First-principles data

According to r²SCAN, an O atom (bonded to 3 Ga; 3.33 Å from the defect) (the higher in shift of 2 such) at an O vacancy (charge +2; the missing O was bonded to 3 Ga; nearest metals Ga at 1.7 Å, Ga at 2.0 Å, Ga at 2.8 Å, Ga at 3.3 Å and Ga at 3.3 Å) in non-crystalline Ga₂O₃ (remark: not checked against measurements; a learned potential made the glass; includes a lasting rearrangement of the glass; without the cell's charged background, about 0.2 eV higher per unit of positive charge; with the core hole its sign may differ) has an initial-state O 1s core-level shift (CLS) from the mean O binding energy in the defect-free film of 0.53 eV and a change in the atom's initial-state O 1s binding energy on introducing the defect of 0.35 eV.
At the r²SCAN level, an O atom (bonded to 4 In; 3.50 Å from the defect) at an O vacancy (charge 0; the missing O was bonded to 3 In; nearest metals In at 1.6 Å, In at 1.7 Å, In at 2.0 Å and In at 3.8 Å) in amorphous indium-zinc oxide (5:1 In:Zn) (remark: not checked against measurements; a learned potential made the glass; with the core hole its sign may differ) shows an initial-state O 1s core-level shift (CLS) from the mean O binding energy in the defect-free film of -0.35 eV and a change in the atom's initial-state O 1s binding energy on introducing the defect of -0.48 eV.
At the r²SCAN level, an O atom (bonded to 3 In and 1 Zn; 3.13 Å from the defect) at interstitial H (charge -1; as H on metal; nearest metals In at 1.8 Å, Zn at 2.2 Å, In at 2.8 Å, In at 3.2 Å and In at 3.2 Å) in amorphous In-Ga-Zn oxide (In:Ga:Zn = 10:1:1) (remark: not checked against measurements; a learned potential made the glass; usually not the lowest form at this charge; includes a lasting rearrangement of the glass; without the cell's charged background, about 0.2 eV higher per unit of positive charge; with the core hole its sign may differ) shows an initial-state O 1s core-level shift (CLS) from the mean O binding energy in the defect-free film of 0.29 eV and a change in the atom's initial-state O 1s binding energy on introducing the defect of -0.13 eV.
According to r²SCAN, an O atom (neighbours Ga at 1.90 Å (which has 4 O), Ga at 1.90 Å (4 O), Ga at 1.95 Å (4 O); 2.37 Å from the defect) at an O vacancy (charge +2; the missing O was bonded to 2 Ga and 2 Zn; nearest metals Ga at 2.2 Å, Zn at 2.4 Å, Ga at 2.4 Å, Zn at 2.7 Å and Zn at 2.8 Å) in amorphous gallium-zinc oxide (2:1 Ga:Zn) (remark: not checked against measurements; a learned potential made the glass; without the cell's charged background, about 0.2 eV higher per unit of positive charge; with the core hole its sign may differ) has an initial-state O 1s core-level shift (CLS) from the mean O binding energy in the defect-free film of 0.69 eV and a change in the atom's initial-state O 1s binding energy on introducing the defect of 1.13 eV.
According to r²SCAN, an O atom (bonded to 2 In and 1 Ga; 3.22 Å from the defect) at an O vacancy holding one H (charge -1; as H on metal; the missing O was bonded to 1 In, 1 Ga and 2 Zn; nearest metals Zn at 1.8 Å, Zn at 1.9 Å, Ga at 2.1 Å, In at 2.4 Å and In at 3.4 Å) in amorphous mixed oxide of indium, gallium and zinc in the atomic proportions 2:3:1 (remark: not checked against measurements; a learned potential made the glass; metals trap two of the electrons, and in HSE06 such forms are almost never as stable as charge +1; without the cell's charged background, about 0.2 eV higher per unit of positive charge; with the core hole its sign may differ) has an initial-state O 1s core-level shift (CLS) from the mean O binding energy in the defect-free film of -0.04 eV and a change in the atom's initial-state O 1s binding energy on introducing the defect of 0.10 eV.
At the r²SCAN level, an O atom (bonded to 4 Zn; 3.43 Å from the defect) at an O vacancy (charge 0; the missing O was bonded to 4 Zn; nearest metals Zn at 1.7 Å, Zn at 1.8 Å, Zn at 1.9 Å, Zn at 2.1 Å and Zn at 3.2 Å) in amorphous indium-zinc oxide (1:5 In:Zn) (remark: not checked against measurements; a learned potential made the glass; it may ionize in a larger cell; with the core hole its sign may differ) shows an initial-state O 1s core-level shift (CLS) from the mean O binding energy in the defect-free film of -0.17 eV and a change in the atom's initial-state O 1s binding energy on introducing the defect of -0.01 eV.
According to r²SCAN, an O atom (bonded to 3 Ga; 2.52 Å from the defect) at interstitial H (charge -1; as a hydroxyl; nearest metals Zn at 2.3 Å, Ga at 2.3 Å, Ga at 2.4 Å, Ga at 2.7 Å and Ga at 3.0 Å) in amorphous gallium-zinc oxide (5:1 Ga:Zn) (remark: not checked against measurements; a learned potential made the glass; metals trap two of the electrons; includes a lasting rearrangement of the glass; without the cell's charged background, about 0.2 eV higher per unit of positive charge; with the core hole its sign may differ) has an initial-state O 1s core-level shift (CLS) from the mean O binding energy in the defect-free film of -0.08 eV and a change in the atom's initial-state O 1s binding energy on introducing the defect of 0.05 eV.
At the r²SCAN level, an O atom (bonded to 2 In and 2 Ga; 2.64 Å from the defect) at interstitial H (charge +1; as a hydroxyl; nearest metals Ga at 2.3 Å, Ga at 2.5 Å, Ga at 2.5 Å, Ga at 2.7 Å and Ga at 3.2 Å) in amorphous indium-gallium oxide (1:5 In:Ga) (remark: not checked against measurements; a learned potential made the glass; without the cell's charged background, about 0.2 eV higher per unit of positive charge; with the core hole its sign may differ) shows an initial-state O 1s core-level shift (CLS) from the mean O binding energy in the defect-free film of 0.13 eV and a change in the atom's initial-state O 1s binding energy on introducing the defect of -0.07 eV.
According to r²SCAN, an O atom (bonded to 2 Ga and 1 Zn; 2.61 Å from the defect) at interstitial H (charge -1; as H on metal; nearest metals Ga at 1.6 Å, Zn at 1.8 Å, Ga at 2.8 Å, Ga at 2.9 Å and In at 3.1 Å) in amorphous mixed oxide of indium, gallium and zinc in the atomic proportions 1:4:1 (remark: not checked against measurements; a learned potential made the glass; usually not the lowest form at this charge; includes a lasting rearrangement of the glass; without the cell's charged background, about 0.2 eV higher per unit of positive charge; with the core hole its sign may differ) has an initial-state O 1s core-level shift (CLS) from the mean O binding energy in the defect-free film of -0.20 eV and a change in the atom's initial-state O 1s binding energy on introducing the defect of -0.30 eV.
According to r²SCAN, an O atom (bonded to 3 Ga; 3.14 Å from the defect) at an O vacancy (charge 0; the missing O was bonded to 2 Ga and 1 Zn; nearest metals Ga at 1.7 Å, Ga at 1.7 Å, Zn at 2.8 Å, Ga at 3.2 Å and Ga at 3.3 Å) in amorphous mixed oxide of indium, gallium and zinc in the atomic proportions 1:3:2 (remark: not checked against measurements; a learned potential made the glass; with the core hole its sign may differ) has an initial-state O 1s core-level shift (CLS) from the mean O binding energy in the defect-free film of 0.06 eV and a change in the atom's initial-state O 1s binding energy on introducing the defect of 0.08 eV.
At the r²SCAN level, an O atom (bonded to 1 In and 2 Ga; to 2 In and 1 Ga without the defect; 1.51 Å from the defect) at an O vacancy holding one H (charge -1; as H on metal; the missing O was bonded to 3 Ga; nearest metals Ga at 2.0 Å, Ga at 2.0 Å, Ga at 2.6 Å, In at 3.2 Å and Ga at 3.3 Å) in amorphous indium-gallium oxide (1:2 In:Ga) (remark: not checked against measurements; a learned potential made the glass; metals trap two of the electrons, and in HSE06 such forms are almost never as stable as charge +1; without the cell's charged background, about 0.2 eV higher per unit of positive charge; with the core hole its sign may differ) shows an initial-state O 1s core-level shift (CLS) from the mean O binding energy in the defect-free film of -0.35 eV and a change in the atom's initial-state O 1s binding energy on introducing the defect of -0.07 eV.
According to r²SCAN, interstitial H (charge -1) in amorphous mixed oxide of indium, gallium and zinc in the atomic proportions 5:1:6 (remark: not checked against measurements; a learned potential made the glass; without the cell's charged background, about 0.2 eV higher per unit of positive charge; with the core hole its sign may differ; some sites include a lasting rearrangement of the glass; most sites probably have a lower form) has a ΔBE(O 1s) (initial state, with defect minus without for the same atoms, mean over O at r ≤ 4 Å from the defect, 28-site average) of -0.09 eV, a minimum over 28 defect sites of the mean initial-state O 1s core-level binding-energy shift of O atoms within 4 Å of the defect, relative to the same atoms without the defect of -0.37 eV and an initial-state O 1s core-electron binding energy shift (ΔCEBE) from the same atoms in the defect-free host, averaged over O within 4 Å of the defect, maximum of 28 sites sampled of 0.15 eV.